## Pd₁₆B₃ [C2/c]
r²SCAN results
magnetic moment per atom: 0.0 μ_B/atom

## Ac₃Cu₃P₄ [R-3m]
r²SCAN results
magnetic moment per atom: 0.0 μ_B/atom

## chalcopyrite AgInSe2 [I-42d]
r2SCAN+rVV10 results
magnetic moment per atom: 0.0 μ_B/atom

## Tl₂TiO₃ [Pnma]
HSE results
magnetic moment per atom: 0.0 μ_B/atom